Computed values

[r2SCAN meta-GGA] Ge:V (Fd-3m, 3.12 at.% substitutional, N_V = 1.4×10²¹ cm⁻³), neutral dopants arranged periodically, fixed undoped r2SCAN cell, without spin-orbit interaction, Ec evaluated at L (remark: not checked against measurements): mean energy of the majority-spin V d level in the conduction band (above the valence band edge) = 1.09 eV, bottom of the majority-spin V d level in the conduction band (above the valence band edge) = 0.65 eV, top of the majority-spin V d level in the conduction band (above the valence band edge) = 1.39 eV, filling of the majority-spin V d level in the conduction band = 0.0 %, share on V of the majority-spin V d level in the conduction band = 51 %